Computed values

| Crystal | Case | Method | Remark | Result |
|---|---|---|---|---|
| low-density a-InGaZnO4 (ρ = 4.75 g/cm³) | O atom (bonded to 2 In and 2 Zn; 2.46 Å from the defect) at an O vacancy holding two H (charge 0; as two H on metals; the missing O was bonded to 1 In and 3 Zn; nearest metals Zn at 1.9 Å, In at 2.0 Å, Zn at 2.1 Å, Zn at 2.9 Å and Zn at 3.1 Å) | r2SCAN | not checked against measurements; a learned potential made the glass; with the core hole its sign may differ | initial-state ΔBE(O 1s) vs. the O mean in the defect-free film 0.02 eV; initial-state ΔBE(O 1s) vs. the same atom without the defect 0.23 eV |
| isolated neutral Nb–Cs atom pair | classical trajectories on the repulsive branch of the lowest potential curve found, Cs impinging on stationary Nb, laboratory impact energy | scalar-relativistic r2SCAN | not checked against measurements | S_n(E = 243 eV) 682 eV Å²; S_n(E = 729 eV) 1280 eV Å²; S_n(E = 2431 eV) 2300 eV Å²; S_n(E = 7292 eV) 3700 eV Å² |
| clean AlAs(110) | band of the bend of AsH bonded to Al and C (the higher in wavenumber of 2 such; one mode per cell) at the reacting site after the step AsH2C(CH3)3(g) → AsHC(CH3)3* + H* (at two bonded surface atoms (bare Al and bare As)), lateral cell size 1.4 nm² | r2SCAN+rVV10 | not checked against measurements; the product may have lower forms | I_IR per cell (E ⊥ surface) 4.8 km/mol |
| gas-phase ion-pair formation e⁻ + SiF(NMe2)2 → Si(NMe2)2⁺ + F⁻ + e⁻ | - | PBE0-D3(BJ)//ωB97X-D3(BJ) | not checked against measurements | thermochemical onset at 0 K 8.79 eV |
| gaseous ZnEt2(SMe2) | name: (dimethyl sulfide)diethylzinc | ωB97M-V//ωB97X-D3(BJ) | not checked against measurements; more diffuse functions might bind the anion more; the ion is at best metastable | VDE of the anion (dissociated into weakly bound fragments) 0.12 eV |
| hydroxylated monoclinic HfO2(-111) surface (2.3 terminal OH/nm², 2.3 bridging OH/nm²) | C atom (bonded to 3 H and C; one of 3 alike) of intact adsorbed NEt3, surface concentration Γ = 0.76 nm⁻² | PBEsol ΔSCF on r2SCAN+rVV10 geometries | its lab check passed, but had no case like this | C 1s XPS binding energy referred to the vacuum level of the surface before adsorption and calibrated to a single measured peak 290.26 eV |
| SiCl adsorbed on Si-terminated tetragonal WSi2(112) | - | RPBE//rev-vdW-DF2 | the same calculation in rev-vdW-DF2 missed its lab check | formation energy E_f with respect to gaseous SiH4, HCl and H2 -0.64 eV |
| gaseous GaCl2(dmae) | name: dichloro(2-dimethylaminoethoxo)gallium | ωB97M-V//ωB97X-D3(BJ) | not checked against measurements | vertical ionization energy 9.73 eV; adiabatic IP 9.05 eV; electron affinity (adiabatic, anion rearranged) 0.41 eV; VDE of the anion after isomerisation 3.08 eV |